Zn3Cd3S2Se4 (space group Cm, No. 8) / MACE-MPA-0 (machine-learned potential) / Voigt–Reuss–Hill shear modulus: 19.24 GPa / Hill Young's modulus EH: 51.23 GPa / Poisson's ratio (Hill): 0.331 / vL (polycrystal): 3.928 km/s / transverse elastic wave velocity in the polycrystal: 1.975 km/s / ΘD (elastic): 223.7 K
Sb4S3 (space group R-3m) / rev-vdW-DF2 / volume per atom: 26.1 Å^3/atom
ZnMg5Se3Te3 (space group P3m1, No. 156), +1.5% biaxial strain in the (11-20) plane, other dimensions held / TPSSh / calculated min. direct gap: 2.354 eV
ZnIn3AsTe4 (space group P1), P1 order with 44% unlike pairs / DFT (PBEsol) / effective mass of electrons: 0.06 m_e
AgAlTe2 (space group Pna21) / DFT (PBEsol) / B0: 49 GPa
Cd3Zn2S5 (space group I-4m2) / Stillinger-Weber (force field) / Voigt–Reuss–Hill shear modulus: 34.46 GPa / Hill Young's modulus EH: 88.97 GPa / c11: 133.6 GPa / c12: 36.34 GPa / c13: 48.24 GPa / c33: 106.2 GPa
ErZrCo2 (space group Fm-3m), -3% biaxial strain in the (110) plane / HSE06 hybrid DFT / D(E) averaged from about 0.2 eV below to about 0.2 eV above EF: 0.395 states/eV per atom / degree of spin polarisation around EF: 30.45 % / maximum atom-resolved spin moment: 2.748 μ_B / E(ε) − E(0): 22.89 meV per atom / average in-plane stress (σxx + σyy)/2 (tensile > 0): -6.974 GPa
Al4CdP4S (space group R3m, No. 160) / PET-OMat-S (machine-learned potential) / E_f: -0.63 eV atom⁻¹